{"compound": "bare Co(0001) surface", "system": "reaction MoO2Cl2 → MoO2Cl* + Cl* at a full inhibitor layer of aniline (bound by aniline → C6H6N* + ½ H2; 2.0 per nm²), cell footprint 1.47 nm²", "method": "optB88-vdW//r2SCAN+rVV10", "remark": "not checked against measurements; a higher saddle may lie on the way; from a constrained structure, not a true saddle; the inhibitors move aside, over an unknown barrier", "apparent barrier (transition state vs. separated reactants) [eV]": -2.64}
{"compound": "gaseous Ni(CO)3(CNMe)⁻", "system": "doublet, anion of: tricarbonyl(methyl isocyanide)nickel", "method": "ωB97X-D3(BJ)", "remark": "the ion is at best metastable", "q_Hirshfeld(Ni) [e]": -0.12, "minimum Hirshfeld charge on a single CO ligand [e]": -0.15, "Hirshfeld charge of the most positive CO ligand [e]": -0.13, "Hirshfeld charge on the methyl isocyanide ligand [e]": -0.44, "Hirshfeld spin on Ni": 0.06, "lowest net spin N_α − N_β on one CO ligand (Hirshfeld partitioning)": 0.07}
{"compound": "non-crystalline In–Ga–Zn oxide with [In]:[Ga]:[Zn] = 1:1:4", "system": "Zn atom (bonded to 4 O at 1.89 to 2.04 Å), defect-free, melt-quenched sample 1", "method": "DFT-r2SCAN", "remark": "such values missed their lab check; a learned potential made the glass", "⁶⁷Zn C_Q [MHz]": 37.1, "electric-field-gradient (EFG) asymmetry η": 0.52}
{"compound": "isolated system of one neutral magnesium atom and one neutral lead atom", "system": "lowest state found, head-on (180° c.m. scattering), c.m. energies", "method": "scalar-relativistic CCSD(T)", "remark": "not checked against measurements; a point of its curve is missing", "distance of closest approach r_0 at E = 1000 eV [angstrom]": 0.567}
{"compound": "low-density a-InGaZnO4 (ρ = 5.53 g/cm³)", "system": "O atom (neighbours Ga at 1.85 Å (which has 4 O), In at 2.07 Å (4 O), In at 2.16 Å (5 O); 2.84 Å from the defect) at an O vacancy (charge +2; the missing O was bonded to 1 In, 1 Ga and 1 Zn; nearest metals Ga at 1.8 Å, Zn at 1.8 Å, In at 2.2 Å, Zn at 2.8 Å and Zn at 3.3 Å)", "method": "r2SCAN with half a core hole", "remark": "such values missed their lab check; a learned potential made the glass", "defect-induced shift of the same atom's O K-edge onset [eV]": -0.62, "O K-edge absorption centroid shift relative to the same atom without the defect [eV]": -0.02}
{"compound": "gas-phase ion-pair formation e⁻ + Zn(iPr) → Zn⁺ + iPr⁻ + e⁻", "method": "r2SCAN-D4//ωB97X-D3(BJ)", "remark": "not checked against measurements", "reaction threshold energy from thermochemistry at 0 K [eV]": 10.18}
{"compound": "methylated a-SiO2 (SiOCH model) with 2.8 Si-CH3 and 1.4 OH per nm²", "system": "reaction C3H9Si* + H2 → C3H10Si + H* at a full inhibitor layer of hexamethyldisilazane (bound by SiMe3(NHSiMe3) + H* → SiC3H9* + SiC3H11N; 0.7 per nm²), cell footprint 1.45 nm²", "method": "r2SCAN+rVV10", "remark": "this method missed its lab check on layers' densities and losses; one patch of a glass that a learned potential made; the slab may have a lower form", "energy barrier with respect to the adsorbed state [eV]": 2.62, "apparent barrier (transition state vs. separated reactants) [eV]": 2.55, "ΔE_rxn (separated reactants → adsorbed products) [eV]": 0.91, "reaction energy including product desorption, relative to the separated reactants [eV]": 1.37, "desorption energy E_des of the gas-phase product [eV]": 0.45}
{"compound": "solid Zn(C8H14NO2)2 (C8H14NO2 has SMILES CCCN=C(C)C=C([O-])OC)", "system": "molecular solid, P-1, 2 f.u. per primitive cell", "method": "rev-vdW-DF2", "remark": "this method missed its lab check on differences between like compounds", "zero-point contribution to ΔH_sub [kJ mol⁻¹]": -3.3}